Calculated properties

| crystal | system | method | remark | result |
|---|---|---|---|---|
| (101) surface of α-cristobalite SiO2 with a single-silanol density of 4.9 nm⁻² | O atom (in AlClHO; bonded to H and Al; accepting an H bond from O) of the adsorbed product of the step O-AlCl2* + H2O → O-AlCl(OH)* + HCl (earlier: AlCl3 monomer binds at O-H and loses Cl as HCl), surface coverage 0.61 nm⁻² | r²SCAN+rVV10 | the product may have lower forms | O-H bond distance 0.96 Å; O-Al bond distance 1.72 Å; H···acceptor distance of the hydrogen bond accepted from O 1.69 Å; height z (z = 0 at the top heavy atom of the adsorbate-free surface) 1.3 Å |
| aminated m-HfO2(001) with 3.8 bridging NH2/nm² and 3.8 bridging OH/nm² | surface O atom (bonded to H and 2 Hf, and to Hf of the adsorbate; donating an H bond to O; 0.9 Å below the adsorbate-free surface's top heavy atom) beside the adsorbed product of the step N-H* + Hf(NMe2)4 → N-Hf(NMe2)3* + HNMe2, surface coverage 0.95 nm⁻² | r²SCAN+rVV10 | the surface is metastable, as it has a lower form; the product may have lower forms | O-H bond distance 0.98 Å; smallest bonded O–Hf distance 2.19 Å; maximum O–Hf bond length 2.20 Å; O(surface)-Hf(adsorbate) bond distance 2.50 Å; d(H···O) of the donated H-bond 1.79 Å |
| hydroxyl-covered (0001) face of alpha-Al2O3 bearing 15.3 bridged OH groups per square nanometre | surface O atom (bonded to H and Al, and to Al of the adsorbate; donating 2 H bonds to O; 0.2 Å above the adsorbate-free surface's top heavy atom) beside intact adsorbed AlMeCl2, surface coverage 0.73 nm⁻² | r²SCAN+rVV10 | - | O-H bond distance 0.99 Å; O-Al bond distance 1.93 Å; O(surface)-Al(adsorbate) bond distance 1.85 Å; shortest H···acceptor distance for H-bonds donated to O 2.01 Å |